{"formula": "La2Y2Sn2O", "sg": "I4/mmm, no. 139", "case": "neutral tin-site vacancy, 35-atom cell", "xc": "r²SCAN", "density of electronic states g(E) within roughly 0.4 eV on either side of the Fermi level [states/eV per atom]": 0.825}
{"formula": "WC-type RuB", "case": "magnesium substituting for ruthenium, 1 in 18", "xc": "MS-PBEl", "density of electronic states g(E) within roughly 0.4 eV on either side of the Fermi level [states/eV per atom]": 0.285}
{"formula": "ScFeAl5", "sg": "P4/mmm, no. 123", "case": "nickel substituting for iron, 1 in 4", "xc": "optB88-vdW", "density of electronic states g(E) within roughly 0.4 eV on either side of the Fermi level [states/eV per atom]": 0.387}
{"formula": "In6GaTe4Se3", "sg": "Cm, no. 8", "xc": "LDA", "density of electronic states g(E) within roughly 0.4 eV on either side of the Fermi level [states/eV per atom]": 0.416}